{"formula": "single silicon vacancy near the boundary between SiO2 and (110) Si0.75Ge0.25 epitaxially strained to Si", "case": "8.7 Å into the Si0.75Ge0.25 from interface 1, site bonded to 4 Si", "xc": "HSE06", "remark": "one site in one model; a nearby site is lower; a lower state of another sort isn't counted; this method missed its lab check", "vertical trap level above E_V of Si0.75Ge0.25, charge state 0 → -1 [eV]": 0.75, "Franck-Condon shift in the final state of the 0 → -1 charge transition [eV]": 0.23, "vertical trap level above E_V of Si0.75Ge0.25, charge state -1 → 0 [eV]": 0.29, "Franck-Condon shift in the final state of the -1 → 0 charge transition [eV]": 0.23, "configuration-coordinate difference ΔQ between the 0 and -1 charge states [amu^½ Å]": 4.3}
{"formula": "interstitial H near the interface of pseudomorphic Si on Si0.75Ge0.25(001)", "case": "in Si0.75Ge0.25, 2.7 Å from interface 1, bonds to 2 Si in charge state +1, to 1 Si in charge state -1", "xc": "HSE06", "remark": "one site in one model; a metastable level; this method missed its lab check", "vertical trap level above E_V of Si0.75Ge0.25, charge state +1 → 0 [eV]": 0.77, "Franck-Condon shift in the final state of the +1 → 0 charge transition [eV]": 0.05, "vertical trap level above E_V of Si0.75Ge0.25, charge state 0 → +1 [eV]": 0.68, "Franck-Condon shift in the final state of the 0 → +1 charge transition [eV]": 0.05, "configuration-coordinate difference ΔQ between the +1 and 0 charge states [amu^½ Å]": 0.8}